First-principles data

compound, space group, case, functional, remark, result
amorphous indium gallium zinc oxide with an atomic ratio of In:Ga:Zn = 2:3:1, -, "O atom (bonded to 3 Ga; 3.64 Å from the defect) at interstitial H (charge +1; as a hydroxyl; nearest metals Ga at 2.4 Å, In at 2.4 Å, Zn at 2.5 Å, Ga at 2.6 Å and Ga at 2.9 Å)", DFT-r2SCAN, such values missed their lab check; a learned potential made the glass, quadrupole coupling C_Q of ¹⁷O 4.58 MHz; field-gradient asymmetry η 0.45
2H-MoS2, -, "tungsten dopant on a molybdenum site (W_Mo), 2H polytype, at the measured lattice, charge 0, atom: Mo with 6 S at 2.40 to 2.41 Å, 3.2 Å from the defect", r2SCAN ΔSCF, "such values missed their lab check, which had only other elements", core-level Mo 3d binding-energy shift (relative to the perfect crystal) -0.01 eV; initial-state part of the Mo 3d shift (relative to the perfect crystal) -0.01 eV; final-state (screening) part of the Mo 3d shift (relative to the perfect crystal) 0.00 eV
pair of neutral S and La atoms in vacuum, -, "lowest electronic state found, positive if the La end is positive", scalar-relativistic r2SCAN, -, dipole moment (0.6 Å apart) -0.74 D; dipole moment (0.7 Å apart) 1.67 D; dipole moment (0.8 Å apart) 3.28 D; dipole moment (0.9 Å apart) 2.73 D; dipole moment (1 Å apart) 2.37 D; dipole moment (1.1 Å apart) 3.43 D
gas-phase dissociation AlMe(OMe)2 → Al(OMe)2 + CH3, -, -, B2GP-PLYP-D3(BJ)//ωB97X-D3(BJ), not checked against measurements, bond dissociation energy at 0 K 3.51 eV
bare (110) face of tungsten, -, "reaction SiPh(OMe)3 → SiPh(OMe)2* + OMe* (SiPh(OMe)3 = trimethoxy(phenyl)silane), 1.13 nm² cell", r2SCAN+rVV10, not checked against measurements, "reaction energy (from the separated reactants to the adsorbed products, with the surface annealed) -4.97 eV"
"Pca21-phase ZrO2 in which Ge fills adjacent cation planes normal to b in turn, on 6.25% of the cation sites", -, "stress-free, Zr30Ge2O64 cell", r2SCAN+rVV10, not checked against measurements, mean optical permittivity 4.99
amorphous indium gallium zinc oxide with an atomic ratio of In:Ga:Zn = 2:2:1, -, "Ga atom (neighbours O at 1.83, 1.89, 1.95 and 2.01 Å; H at 1.82 Å; nearest metal In at 3.03 Å; 1.82 Å from the defect) at interstitial H (charge -1; as H on metal; nearest metals Ga at 1.8 Å, In at 1.9 Å, Ga at 2.8 Å, In at 3.1 Å and In at 3.3 Å)", LAK on r2SCAN geometries, such values missed their lab check; a learned potential made the glass; usually not the lowest form at this charge, quadrupole coupling C_Q of ⁷¹Ga 10.8 MHz; field-gradient asymmetry η 0.73
Pb2ZrTiO6, R3m, "vanadium (V, which isn't a vacancy) on Zr's site", DD-RSH-CAM, -, "distance from the V atom to its nearest neighbour, O (charge +1) 1.68 Å; displacement of the V atom from the lattice site (charge +1) 0.05 Å; distance from the V atom to its nearest neighbour, O (charge 0) 1.66 Å; displacement of the V atom from the lattice site (charge 0) 0.14 Å; distance from the V atom to its nearest neighbour, O (charge -1) 1.92 Å; displacement of the V atom from the lattice site (charge -1) 0.11 Å"
amorphous indium gallium zinc oxide with an atomic ratio of In:Ga:Zn = 1:1:2, -, "In atom (bonded to 6 O at 2.12 to 2.35 Å), defect-free, quenched sample 6", DFT-r2SCAN, "such values missed their lab check, which had only other elements; a learned potential made the glass", quadrupole coupling C_Q of ¹¹⁵In -222 MHz; field-gradient asymmetry η 0.58
individual Ni atom on a free-standing 1H-WSe2 monolayer in which O occupies one Se site of the upper Se plane, -, -, HSE06+rVV10 on r2SCAN+rVV10 geometries, not checked against measurements, barrier to pass through the sheet from where it lands (from above) 2.03 eV; barrier to pass through the sheet from where it lands (from below) 2.41 eV
romarchite (SnO), -, cobalt at an interstitial site (Co_i), DD-RSH-CAM, an unsure finite-size correction; a lower state may be missing; less sure for a partly filled d or f shell; a charge may not be stable; the host's gap may be too wide; this method missed its lab check, transition level above valence band (+2/+1) 0.07 eV; transition level below conduction band (+2/+1) 0.43 eV
one HF molecule on unsupported monolayer h-BN containing a four-vacancy cluster (one N site and its three first neighbors) with substitutional O at its 6 edge sites, -, at the transition state for passing through, HSE06-D3(BJ) on r2SCAN+rVV10 geometries, -, computed gap between the filled and empty levels at Γ (in a periodic sheet of 68 atoms) 5.86 eV
aqueous-phase transformation of octahedral [HfCl2(OH)3(H2O)]⁻ (S = 0) into trigonal bipyramidal [HfCl2(OH)3]⁻ (S = 0), -, balanced by liquid water, r2SCAN-D4/SMD//B3LYP-D4 with no outer waters, not checked against measurements, standard Gibbs energy change at 25 °C 18.4 kJ/mol
Os, P63/mmc, "freestanding NW (wire axis ∥ [0001], D = 1.5 nm), 54 atoms per repeat, 300 K, current along the wire, by projection on atomic spheres", DFT-r2SCAN, "magnetic here, unlike the bulk, perhaps spuriously; functionals differ widely on its moments; the k-mesh may miscount a channel", share of the ballistic conductance (on the undercoordinated atoms) 59.0 %
wurtzite GaN with Sc on 50% of the cation sites, -, "(0001) film at -3% biaxial strain, one quasi-random Ga24Sc24N48 cell, uniform polarization reversal through the layered hexagonal structure", r2SCAN+rVV10, -, volume per cation site (at the transition state) 22.79 Å³; c/a ratio (at the transition state) 1.489; computed band gap (at the transition state) 2.1 eV
the aqueous cleavage of the Ge-Ge bond of GeH(OH)2-GeH3 (a cluster model of germanium) by HF, -, "3 further explicit waters, etchant at 1 mol/L, associative path", PBE0-D3(BJ)/SMD//B3LYP-D4, this method missed its lab check, "Gibbs energy of the reactant complex relative to the separated reactants (25 °C) 15.5 kJ/mol; Gibbs energy of the first intermediate relative to the separated reactants (adduct, 25 °C) 57.5 kJ/mol; Gibbs energy of the second transition state relative to the separated reactants (Ge-Ge breaks, 25 °C) 139.6 kJ/mol; Gibbs energy of the second intermediate relative to the separated reactants (with the bond broken and a new group on the center, 25 °C) 130.2 kJ/mol; Gibbs energy of the product complex relative to the separated reactants (25 °C) 12.8 kJ/mol"
F occupying the oxygen site in a-Ga2O3, -, "at an O site originally bonded to Ga at 1.82 Å, Ga at 1.84 Å, Ga at 1.89 Å, Fermi level at the conduction band minimum, against ½F2 and ½O2", DFT-HSE06, "a learned potential made the glass; not checked against measurements; one site in one model; the ion has left its site, so it's more like an interstitial near a neutral vacancy", formation energy (charge -1) 0.67 eV
monoclinic P21/c HfO2 co-doped with La (6.25%) and Nb (6.25%) on the cation sublattice, -, "clamped to the polar phase's (001) plane at +2% biaxial strain, in its own lowest orientation, one quasi-random Hf28La2Nb2O64 cell", r2SCAN+rVV10, -, mean Born effective charge of La 4.32 e; mean Born effective charge of Hf 5.18 e; mean Born effective charge of Nb 6.20 e; mean Born effective charge of O -2.59 e
LaF3(0001) facet, -, "reaction La(HCOO)* + F* + HCOOH(g) → La(HCOO)2* + HF(g) at a top La atom (originally bonded to 9 F), 1.33 nm² cell", HSE06-D3(BJ)//r2SCAN+rVV10, not checked against measurements, reaction energy of the ligand's uptake -0.25 eV
the gas-phase ion-pair formation e⁻ + CF3OH → CF3O⁻ + H⁺ + e⁻, -, parent molecule: trifluoromethanol, PBE0-D3(BJ)//ωB97X-D3(BJ), not checked against measurements, thermochemical threshold energy at 0 K 14.18 eV
aqueous cleavage of the Al-O bond of Al(OH)2(H2O)-OSi(OH)3 (a cluster model of a silicate of Al) by acid hydrolysis with H3O⁺, -, "3 further explicit waters, etchant at 1 mol/L, hydrolysis", r2SCAN-D4/SMD//B3LYP-D4, "this method missed its lab check; includes the metal's uptake of water; the metal may hold too few waters; forms with a further bridge, which can be much lower, were left out", "Gibbs energy of the reactant complex relative to the separated reactants (25 °C) -21.9 kJ/mol; Gibbs energy of the transition state relative to the separated reactants (Al-O breaks, 25 °C) 18.0 kJ/mol; Gibbs energy of the product complex relative to the separated reactants (25 °C) -1.2 kJ/mol"
electron-induced heterolytic dissociation HfCl2(NH3) → HfCl2⁻ + NH3⁺ in the gas phase, -, -, PBE0-D3(BJ)//ωB97X-D3(BJ), not checked against measurements, thermochemical threshold energy at 0 K 9.62 eV
amorphous indium gallium zinc oxide with an atomic ratio of In:Ga:Zn = 3:2:1, -, "Zn atom (bonded to 5 O at 1.93 to 2.12 Å), defect-free, quenched sample 2", LAK on r2SCAN geometries, such values missed their lab check; a learned potential made the glass, quadrupole coupling C_Q of ⁶⁷Zn 25.2 MHz
"Cu2O(100) with 5.6 bridging OH per nm² (a model of copper's native oxide), carrying the product of O-H* + Ru(PhEt)(Et-chd) → O-Ru(PhEt)(Et-chd·H)*", -, "reaction Ru(PhEt)(Et-chd·H)* + H2 → Ru(Et-chd·H)(H2)* + PhEt, 1.43 nm² cell", HSE06-D3(BJ)//r2SCAN+rVV10, "not checked against measurements; a lower path may exist; from a constrained structure, not a true saddle", activation barrier (from the adsorbed state) 0.89 eV; transition-state energy (relative to the separated reactants) 0.76 eV
silicon dangling bond with three silicon back bonds near the interface of HfO2 on SiO2/Si(001), -, "0.6 Å into the Si from interface 4, the lower (001) face of Si against SiO2, total charge 0, reaction: Si-F + H2O → Si-OH + HF", DFT-r2SCAN, one path at one site in one model; not checked against measurements, forward barrier 1.33 eV; reverse barrier 1.01 eV; reaction energy (final less initial state) 0.32 eV
"aqueous conversion of [TiO(C2H4NO2)(OH)3(H2O)]²⁻ (distorted octahedral, singlet, ligand bound by 1 amine N) to [TiO(C2H4NO2)(OH)3]²⁻ (octahedral, singlet, ligand bound by 1 amine N and 1 carboxyl O)", -, "balanced by liquid water; ligand, in any protonation state: glycinate", LC-ωPBE-D3(BJ)/SMD//B3LYP-D4 with no outer waters, not checked against measurements, standard Gibbs energy change at 25 °C -22.0 kJ/mol
bare Ru(0001), -, "reaction HfCl4 → HfCl3* + Cl* at a full inhibitor layer of butylphosphonic acid (bound by BuPO3H2 → PC4H10O3* + ½ H2; 5.7 per nm²), less one molecule per cell,, 1.57 nm² cell", optB88-vdW//r2SCAN+rVV10, "not checked against measurements; the inhibitors move aside, over an unknown barrier; the reference layer relaxed to a lower form", reaction energy (from the separated reactants to the adsorbed products) -1.52 eV
pristine m-WO3(001), -, "ordered monolayer of the phosphonic acid C2H7O3P (R-PO(OH)2 → RPO3H* + H*, R = ethyl, H* on a surface anion), 1.84 molecules per nm², 1 per cell", r2SCAN+rVV10 on rev-vdW-DF2 geometries, "not checked against measurements; protons moved, so the layer isn't quite the equation's product", "reaction energy per molecule (from the uncoated surface and the gas, negative if favourable) -2.26 eV"
"yttrium adatom on a single layer of InSe in vacuum, with no substrate", -, -, rev-vdW-DF2, the same atoms are lower as another defect; not checked against measurements, binding energy of the free neutral atom to the sheet (positive if bound) 3.58 eV
gas-phase reaction SiH2(NH2Me) → SiH2 + MeNH2, -, -, ωB97M(2)//PBE0-D3(BJ), not checked against measurements, bond dissociation enthalpy at 298 K 130.7 kJ/mol
gas-phase dissociation In(OAc)⁺ → In + OAc⁺ (rearranged), -, -, ωB97M-V//ωB97X-D3(BJ), not checked against measurements, dissociation energy at 0 K 3.23 eV
the gas-phase dissociative electron attachment e⁻ + AsH2(SH) → AsH2 + SH⁻, -, -, B2GP-PLYP-D3(BJ)//ωB97X-D3(BJ), not checked against measurements, thermochemical threshold energy at 0 K 0.32 eV